NbS2 (No. 166), -1% biaxial strain parallel to (0001) by GFN1-xTB (tight binding) → volume per atom 15.8 Å³/atom